{"compound": "GaO3Sc", "space_group": "P63cm", "method": "r²SCAN", "theoretical density [g/cc]": 4.97, "ΔE vs. competing phases [meV/atom]": -1, "crystal binding energy relative to isolated atoms [eV per atom]": 6.05}
{"compound": "Hf5O9S", "space_group": "P21/c", "method": "G₀W₀@r2SCAN", "theoretical G0W0 band gap [eV]": 3.61}